DFT results

[DFT (PBEsol)] TaNb14Mo [P4/mmm], neutral missing Nb atom (site 4 of 5), supercell size: 32 atoms, reference: pure elements: defect formation energy = 2.7 eV
[hybrid DFT (HSE06)] RhCoP [P4/nmm], neutral P-on-Co antisite, supercell size: 24 atoms, reference: pure elements (remark: doubtful: it includes the strain energy of another functional's geometry): defect formation energy = 1.2 eV
[MACE-MPA-0 (machine-learned potential)] Ge11Si5 [Cm], neutral missing Si atom (site 3 of 5), 48-atom supercell, Ge-rich conditions: defect formation energy = 2.2 eV
[MACE-MPA-0 (machine-learned potential)] Cd6ZnS7 [I-4m2], neutral S vacancy (site 1 of 4), 28-atom cell, from the pure elements: defect formation energy = 2.5 eV
[BLYP+D3(BJ)] Cd3Zn3S4Se2 [P-4m2], neutral missing S atom (site 2 of 2), supercell size: 24 atoms, reference: pure elements: defect formation energy = 3.4 eV
[DFT (PBEsol)] La2NbO5 [I4/m], neutral La-on-Nb antisite, supercell size: 32 atoms, reference: pure elements: defect formation energy = 0.4 eV
[hybrid DFT (HSE06)] ZrAg2In [Fm-3m], neutral missing Zr atom, supercell size: 32 atoms, reference: pure elements (remark: doubtful: it includes the strain energy of another functional's geometry): defect formation energy = 0.2 eV
[PET-OMat-S+D3(BJ) (machine-learned potential)] InGa5As4Sb2 [P3m1], neutral As-on-Ga antisite (site 2 of 5), supercell size: 36 atoms, reference: pure elements: defect formation energy = 1.5 eV
[DFT (r2SCAN)] NbMo11Al4 [I-42m], neutral Nb-on-Mo antisite (site 3 of 3), supercell size: 32 atoms, reference: pure elements: defect formation energy = -0.1 eV
[DFT (PBEsol)] Au12AgZn3 [P4/mmm], neutral missing Au atom (site 4 of 5), supercell size: 32 atoms, reference: pure elements: defect formation energy = 0.7 eV
[OFR2] Al6AsSb5 [Cm], neutral missing Al atom (site 1 of 6), supercell size: 48 atoms, reference: pure elements (remark: doubtful: it includes the strain energy of another functional's geometry): defect formation energy = 2.8 eV
[hybrid DFT (HSE06)] Ca2Rh3Zn [R-3m], neutral Zn-on-Rh antisite, supercell size: 24 atoms, reference: pure elements (remark: doubtful: it includes the strain energy of another functional's geometry): defect formation energy = -0.1 eV
[MACE-MPA-0 (machine-learned potential)] SrNb7O9 [P4/mmm], neutral missing O atom (site 2 of 4), supercell size: 34 atoms, reference: pure elements: defect formation energy = 5.9 eV
[DFT (r2SCAN)] HgZnS2 [Pm], neutral missing S atom (site 5 of 6), supercell size: 24 atoms, reference: pure elements: defect formation energy = 1.3 eV
[DFT (PBEsol)] SrMgZn2Ge2 [P-3m1], neutral Ge self-interstitial, supercell size: 24 atoms, reference: pure elements (remark: doubtful): defect formation energy = 1.9 eV
[DFT (PBEsol)] CaMgIn [Pnma], neutral missing Ca atom, supercell size: 24 atoms, reference: pure elements: defect formation energy = 2.3 eV
[DFT (r2SCAN)] Ti5Mo3N4 [Pmm2], neutral missing N atom (next to 5 Mo and 1 Ti), supercell size: 24 atoms, reference: pure elements: defect formation energy = 1.8 eV
[r2SCAN+rVV10] In5GaTeSe5 [P3m1], neutral H interstitial, supercell size: 36 atoms, reference: pure elements (remark: doubtful: it includes the strain energy of another functional's geometry): defect formation energy = 1.9 eV
[rVV10] RbVOBr4 [C2], neutral H interstitial, supercell size: 28 atoms, reference: pure elements: defect formation energy = -0.1 eV
[DFT (PBEsol)] Sc2AlSi2 [P4/mbm], neutral Si-on-Sc antisite, 30-atom cell, from the pure elements: defect formation energy = 3.5 eV
[DFT-LDA] KHg2AlS4 [I222], neutral Hg-on-Al antisite, 32-atom cell, from the pure elements (remark: doubtful: it includes the strain energy of another functional's geometry): defect formation energy = 3.8 eV
[DFT (r2SCAN)] CrCo2Ga [P4/mmm], neutral Co vacancy, 32-atom cell, from the pure elements: defect formation energy = 1.4 eV
[OFR2] MgSc2HfO6 [R3], neutral Sc self-interstitial, supercell size: 40 atoms, reference: pure elements (remark: doubtful: it includes the strain energy of another functional's geometry): defect formation energy = 3.1 eV
[r2SCAN+rVV10] W2TiMoTe8 [P1], neutral Te-on-W antisite, supercell size: 24 atoms, reference: pure elements: defect formation energy = 2.5 eV
[PET-OMAD-S (machine-learned potential)] MgZn4 [C2/m], neutral Zn-on-Mg antisite, 30-atom supercell, Zn-rich conditions: defect formation energy = 0.1 eV
[r2SCAN+rVV10] NbRuNiAl [I-4m2], neutral Al-on-Ni antisite, supercell size: 32 atoms, reference: pure elements: defect formation energy = 0.2 eV
[r2SCAN+D4] GaAlBN3 [P21], neutral Ga vacancy, 36-atom cell, from the pure elements (remark: doubtful: the cell isn't fully relaxed): defect formation energy = 6.3 eV
[DFT (PBEsol)] Ti2Ir9Ni [P4/mmm], neutral Ir-on-Ti antisite, supercell size: 48 atoms, reference: pure elements: defect formation energy = 2.9 eV
[optPBE-vdW] Ba2Ag3ZnAl4 [P-4m2], neutral missing Ba atom, supercell size: 40 atoms, reference: pure elements (remark: doubtful: it includes the strain energy of another functional's geometry): defect formation energy = 2.7 eV
[PET-OMat-S (machine-learned potential)] La2Pt3AuAl4 [P-4m2], neutral Pt vacancy (5-fold site), 40-atom cell, from the pure elements: defect formation energy = 3.1 eV
[DFT (r2SCAN)] alpha-ZrCr2, neutral missing Cr atom, 24-atom supercell, Cr-rich conditions: defect formation energy = 3.4 eV
[DFT (r2SCAN)] HgZn3SeTe3 [Amm2], neutral Te vacancy (next to 1 Hg and 3 Zn), 32-atom cell, from the pure elements: defect formation energy = 1.7 eV